Calculated properties

crystal & symmetry & system & functional & film refractive index at 365 nm & extinction coefficient κ of the film at a wavelength of 365 nm \\
\hline
Li2AgSb & F-43m & gap: G0W0, wavelength: 365, period: 100, width: 30, height: 150 & r2SCAN with the gap of G0W0@r2SCAN, with independent particles & 4.18 & 2.41 \\